Calculated properties

In on Si's site next to interstitial Fe in diamond cubic Si (Fd-3m) (charge +1, spin 2, about Cs symmetry, nucleus: Si with 4 Si at 2.34 to 2.35 Å, 4.83 Å from the atom with the most spin) was studied in PBEsol on HSE06 geometries (remark: another electronic state than HSE06's; not a gapped ground state in this method; the isotropic part lacks core polarization), where its isotropic ²⁹Si hyperfine coupling a equals 1.16 MHz and its axial ²⁹Si hyperfine coupling b (A∥ = a + 2b) equals -0.84 MHz.

Mn at the Si position in 4H-SiC (4H polytype, charge -2, spin 5/2, on the hexagonal site of Si, about C3v symmetry, nucleus: Si with 4 C at 1.82 to 1.90 Å, 3.08 Å from the atom with the most spin, mean of 9 alike) was studied in DD-PBE0 on HSE06 geometries (remark: the isotropic part lacks core polarization), where its isotropic ²⁹Si hyperfine coupling a equals -5.93 MHz and its axial ²⁹Si hyperfine coupling b (A∥ = a + 2b) equals -0.45 MHz.

An interstitial Fe atom in β-Si₃N₄ (charge 0, spin 1, about S6 symmetry, nucleus: Si with 4 N at 1.73 to 1.74 Å, 3.46 Å from the atom with the most spin, mean of 6 alike) was studied in PBEsol on HSE06 geometries (remark: the isotropic part lacks core polarization), where its isotropic ²⁹Si hyperfine coupling a equals 3.93 MHz and its axial ²⁹Si hyperfine coupling b (A∥ = a + 2b) equals -0.46 MHz.

Within PBEsol on HSE06 geometries, an interstitial Au atom in α-quartz SiO₂ (P3₂21) (charge +2, spin 1/2, about C2 symmetry, nucleus: Si with 4 O at 1.57 to 1.70 Å, 2.88 Å from the atom with the most spin, mean of 2 alike) (remark: the isotropic part lacks core polarization) is found to have an isotropic ²⁹Si hyperfine coupling a of 5.47 MHz and an axial ²⁹Si hyperfine coupling b (A∥ = a + 2b) of 0.36 MHz.

Within DD-PBE0 on HSE06 geometries, the vacancy–C complex (V_N–C_N) in sinoite (Si₂N₂O) (charge +3, spin 1/2, about C1 symmetry, nucleus: Si with 1 O at 1.62 Å, 2 N at 1.70 to 1.73 Å and 1 C at 1.85 Å, 1.85 Å from the atom with the most spin) (remark: the isotropic part lacks core polarization) is found to have an isotropic ²⁹Si hyperfine coupling a of 30.3 MHz and an axial ²⁹Si hyperfine coupling b (A∥ = a + 2b) of -0.52 MHz.

The vacancy–Si complex (V_Zn–Si_Zn) in wurtzite ZnO (P6₃mc) (charge +2, spin 1, about Cs symmetry, nucleus: Si with 4 O at 1.62 to 1.68 Å, part of the defect, 4.85 Å from the atom with the most spin) was studied in HSE06 (remark: the isotropic part lacks core polarization), where its isotropic ²⁹Si hyperfine coupling a equals 0.10 MHz and its axial ²⁹Si hyperfine coupling b (A∥ = a + 2b) equals -0.11 MHz.

Within PBEsol on HSE06 geometries, a silicon–germanium divacancy (V_Si–V_Ge) in zinc-blende Si₀.₅Ge₀.₅ (an ordered alloy, charge -3, spin 1/2, about C1 symmetry, nucleus: Si with 3 Ge at 2.41 to 2.51 Å, 5.55 Å from the atom with the most spin) (remark: sensitive to the k-mesh; rough, as it's sensitive to the k-mesh; the isotropic part lacks core polarization) is found to have an isotropic ²⁹Si hyperfine coupling a of 1.11 MHz and an axial ²⁹Si hyperfine coupling b (A∥ = a + 2b) of -1.78 MHz.